{"compound": "beta-LiAsSe2", "system": "hydrogen in an interstitial position, optimal growth conditions for forming the defect", "method": "r²SCAN with HSE06 band edges", "formation energy (E_F = E_g/2) [eV]": 1.04}